With PBEsol, we obtain for Cu2ZrSe3 [C2/m, No. 12] a Hill shear modulus of 23.75 GPa, a Hill-averaged Young's modulus of 62.15 GPa, a highest zone-center phonon frequency of the computed cell of 273.4 cm^-1, a VRH Poisson's ratio of 0.308, a polycrystalline longitudinal sound velocity of 3.718 km s⁻¹ and an aggregate shear-wave velocity VS of 1.958 km s⁻¹.
With PET-OMat-S (machine-learned potential), we obtain for Ag3NbS2Te2 [C2, No. 5] a Hill shear modulus of 9.51 GPa, a Hill-averaged Young's modulus of 26.54 GPa, a VRH Poisson's ratio of 0.396, a polycrystalline longitudinal sound velocity of 3.179 km s⁻¹, an aggregate shear-wave velocity VS of 1.320 km s⁻¹ and a Debye temperature (elastic) of 146.4 K.
Calculations on Rb3NbO4 [I4/mmm, No. 139] with r2SCAN yield a Hill shear modulus of 30.98 GPa, a Hill-averaged Young's modulus of 79.80 GPa, a C11 of 126.9 GPa, a C12 of 52.46 GPa and a C13 of 35.12 GPa.
Calculations on Ti2CoAl8 [P4/mmm, No. 123] with MACE-MPA-0 (machine-learned potential) yield a Hill shear modulus of 71.87 GPa, a Hill-averaged Young's modulus of 178.8 GPa, a C11 of 195.4 GPa, a C12 of 69.90 GPa, a C13 of 78.82 GPa and a C33 of 202.3 GPa.
Calculations on Sr2GaBiO6 [C2/m, No. 12] with PBEsol yield a Hill shear modulus of 47.45 GPa, a Hill-averaged Young's modulus of 127.7 GPa, a VRH Poisson's ratio of 0.346, a polycrystalline longitudinal sound velocity of 5.353 km s⁻¹ and an aggregate shear-wave velocity VS of 2.599 km s⁻¹.
With SevenNet-l3i5 (machine-learned potential), we obtain for Hf3MnP4 [P3m1, No. 156] a Hill shear modulus of 64.92 GPa, a Hill-averaged Young's modulus of 171.4 GPa, a C11 of 227.1 GPa, a C12 of 125.5 GPa, a C13 of 127.4 GPa and a C33 of 217.3 GPa.
Calculations on KAlC2O6 [R-3, No. 148] with SevenNet-0 (machine-learned potential) yield a Hill shear modulus of 32.45 GPa, a Hill-averaged Young's modulus of 81.98 GPa, a C11 of 172.4 GPa, a C12 of 29.60 GPa, a C13 of 33.72 GPa and a C33 of 54.19 GPa.
Calculations on Ba3InO5 [I4/mcm, No. 140] with MACE-MPA-0 (machine-learned potential) yield a Hill shear modulus of 25.32 GPa, a Hill-averaged Young's modulus of 66.31 GPa, a C11 of 82.64 GPa, a C12 of 41.17 GPa, a C13 of 43.48 GPa and a C33 of 104.1 GPa.
Calculations on ordered Ti2Ga0.5In0.5 [P-6m2, No. 187] with PET-MAD-S 1.6 (machine-learned potential) yield a Hill shear modulus of 52.09 GPa, a Hill-averaged Young's modulus of 135.0 GPa, a C11 of 188.9 GPa, a C12 of 98.90 GPa, a C13 of 52.32 GPa and a C33 of 208.6 GPa.
With r2SCAN, we obtain for AgTlTe [Pnma] a Hill shear modulus of 11.62 GPa, a Hill-averaged Young's modulus of 31.72 GPa, a VRH Poisson's ratio of 0.364, a polycrystalline longitudinal sound velocity of 2.526 km s⁻¹ and an aggregate shear-wave velocity VS of 1.166 km s⁻¹.
With MACE-MPA-0+D3(BJ) (machine-learned potential), we obtain for TiSnPt2S7Te [Cm, No. 8] a Hill shear modulus of 21.95 GPa, a Hill-averaged Young's modulus of 58.08 GPa, a highest zone-center phonon frequency of the computed cell of 346.5 cm^-1, a mixing enthalpy with respect to Cm Sn2Pt2S7Te and Cm Ti2Pt2S7Te of 14.47 meV/atom, a VRH Poisson's ratio of 0.323 and a polycrystalline longitudinal sound velocity of 3.730 km s⁻¹.
Calculations on CdInAlSe3Te [P1, No. 1] with PET-OMat-S (machine-learned potential) yield a Hill shear modulus of 16.61 GPa, a Hill-averaged Young's modulus of 41.44 GPa, a VRH Poisson's ratio of 0.247, a polycrystalline longitudinal sound velocity of 3.188 km s⁻¹, an aggregate shear-wave velocity VS of 1.847 km s⁻¹ and a Debye temperature (elastic) of 196.1 K.
With HSE06, we obtain for TiMo3N4 [P-3m1, No. 164] a Hill shear modulus of 229.7 GPa, a Hill-averaged Young's modulus of 571.4 GPa, a C11 of 633.3 GPa, a C12 of 239.7 GPa, a C13 of 202.4 GPa and a C33 of 802.3 GPa.
Calculations on YAgSe2 [P2/m, No. 10] with PET-OMat-S+D3(BJ) (machine-learned potential) yield a Hill shear modulus of 15.08 GPa, a Hill-averaged Young's modulus of 41.20 GPa, a VRH Poisson's ratio of 0.366, a polycrystalline longitudinal sound velocity of 3.505 km s⁻¹, an aggregate shear-wave velocity VS of 1.610 km s⁻¹ and a Debye temperature (elastic) of 183.9 K.
With PET-OMat-S (machine-learned potential), we obtain for KAgAu2Se2 [C2/m, No. 12] a Hill shear modulus of 4.28 GPa, a Hill-averaged Young's modulus of 11.32 GPa, a VRH Poisson's ratio of 0.323, a polycrystalline longitudinal sound velocity of 1.619 km s⁻¹, an aggregate shear-wave velocity VS of 0.828 km s⁻¹ and a Debye temperature (elastic) of 87.91 K.
Calculations on NbPtIr4 [F-43m, No. 216] with PET-OMat-S (machine-learned potential) yield a Hill shear modulus of 98.38 GPa, a Hill-averaged Young's modulus of 263.2 GPa, a C11 of 381.9 GPa, a C12 of 214.2 GPa, a C44 of 109.5 GPa and a VRH Poisson's ratio of 0.338.